First-principles data

trigonal SiBi4Se7 (P-3m1, #164), Te substitutional on Bi (Te(Bi)) (site 1 of 2), 1 in 12 by rVV10 => ΔE_sub 1.47 eV
Tb3Mn3Ga2Si (P31m), Al substituting for Ga, 1 in 6 by PET-OMat-S (machine-learned potential) => ΔE_sub 0.60 eV
triclinic ZnGaAlSe3Te (P1, #1), As substitutional on Te (As(Te)), 1 in 5 by DFT-HSE06 => ΔE_sub 1.21 eV
rhombohedral Te4O9 (R-3, #148), As substitutional on Te (As(Te)) (6-fold site), 1 in 8 by r2SCAN+D3(BJ) => ΔE_sub 1.36 eV
orthorhombic SrCaGaSi (Amm2, #38), Ta substitutional on Ca (Ta(Ca)), 1 in 7 by vdW-DF2 (remark: doubtful: it includes the strain energy of another functional's geometry) => ΔE_sub 2.91 eV
cubic PdAl2 (Fm-3m, #225), Co substitutional on Pd (Co(Pd)), 1 in 8 by WC (remark: doubtful: it includes the strain energy of another functional's geometry) => ΔE_sub 0.91 eV
CuBi4Te7 (P-3m1), Sn substituting for Bi (site 2 of 2), 1 in 12 by HSE06+D3(BJ) => ΔE_sub 0.10 eV
NbCrP (P31m), As substituting for P (next to 6 Cr and 3 Nb), 1 in 9 by DFT-PBEsol => ΔE_sub 1.20 eV
rhombohedral SrCaLa2In4 (R-3m, #166), Ag substitutional on In (Ag(In)) (14-fold site), 1 in 16 by DFT-PBEsol => ΔE_sub 0.46 eV
TiPdGe (P31m), Cr substituting for Ti, 1 in 9 by DFT-r2SCAN => ΔE_sub 1.54 eV
L21 NbRu2Al, Ca substitutional on Nb (Ca(Nb)), 1 in 8 by OFR2 => ΔE_sub 3.09 eV
monoclinic Ca2GdO3 (C2/m, #12), Ta substitutional on Ca (Ta(Ca)), 1 in 8 by PET-OMat-S (machine-learned potential) => ΔE_sub 4.02 eV
orthorhombic BeH2O2 (P212121, #19), As substitutional on O (As(O)) (site 2 of 2), 1 in 16 by MS-B86bl (remark: doubtful: it includes the strain energy of another functional's geometry) => ΔE_sub 6.30 eV
trigonal GaAl3N2As2 (P3m1, #156), Te substitutional on As (Te(As)) (next to 4 Al), 1 in 8 by vdW-DF-cx (remark: doubtful: it includes the strain energy of another functional's geometry) => ΔE_sub 0.89 eV
tetragonal RbKCa2Sb2 (P4mm, #99), Ba substitutional on Rb (Ba(Rb)), 1 in 4 by DFT-r2SCAN => ΔE_sub 0.24 eV
MgNb4O10 (P1), Zr substituting for Nb (site 4 of 4), 1 in 8 by DFT-PBEsol => ΔE_sub -2.09 eV
CrVO4-type AlPO4, Sn substitutional on P (Sn(P)), 1 in 8 by DFT-PBEsol => ΔE_sub 6.69 eV
ZrPtSe4 (C2/m), I substituting for Se (next to 3 Pt), 1 in 24 by HSE06+D3(BJ) (remark: doubtful: it includes the strain energy of another functional's geometry) => ΔE_sub 0.65 eV
Zr5Pb3P (P63/mcm), S substituting for P, 1 in 4 by MS1 (remark: doubtful: it includes the strain energy of another functional's geometry) => ΔE_sub -0.34 eV
trigonal Hf5Si3 (P-31m, #162), Pd substitutional on Hf (Pd(Hf)) (15-fold site), 1 in 30 by DFT-HSE06 => ΔE_sub 1.02 eV
CaMn2SnO6 (R3), Ga substituting for Sn, 1 in 4 by DFT-r2SCAN => ΔE_sub -0.18 eV
cubic NbWMoCu (F-43m, #216), Co substitutional on Cu (Co(Cu)), 1 in 8 by SevenNet-0 (machine-learned potential) => ΔE_sub -0.54 eV
gamma′-Ni3Al, Mg substitutional on Ni (Mg(Ni)), 1 in 24 by DFT-HSE06 (remark: doubtful) => ΔE_sub 1.24 eV
cubic TiFe4Zn (F-43m, #216), Ga substitutional on Zn (Ga(Zn)), 1 in 4 by DFT-PBEsol (remark: doubtful) => ΔE_sub -0.52 eV
tetragonal FeNiGa2 (P4/mmm, #123), Zn substitutional on Ga (Zn(Ga)), 1 in 16 by DFT-HSE06 (remark: doubtful: it includes the strain energy of another functional's geometry) => ΔE_sub 0.29 eV
Y5ZrN6 (C2/m), B substituting for N (site 1 of 2), 1 in 18 by DFT-r2SCAN => ΔE_sub 4.70 eV
orthorhombic Cd2SnO4, Br substitutional on O (Br(O)) (4-fold site), 1 in 16 by DFT-r2SCAN => ΔE_sub 3.46 eV
Sc2RuAgC (P4/mmm), Fe substituting for Ru, 1 in 6 by DFT-HSE06 => ΔE_sub 0.72 eV
cubic Ir2NiGa (Fm-3m, #225), Mn substitutional on Ir (Mn(Ir)), 1 in 16 by r2SCAN+rVV10 => ΔE_sub -0.79 eV
Rh2CuAl (P4/mmm), Ga substituting for Al, 1 in 8 by r2SCAN+SOC => ΔE_sub 0.71 eV
trigonal MgI2 (P3m1, #156), Se substitutional on I (Se(I)) (site 3 of 6), 1 in 24 by rVV10 => ΔE_sub 1.95 eV
trigonal InSb (P3m1, #156), Ge substitutional on Sb (Ge(Sb)), 1 in 18 by SCAN+rVV10 (remark: doubtful: the cell isn't fully relaxed) => ΔE_sub 0.67 eV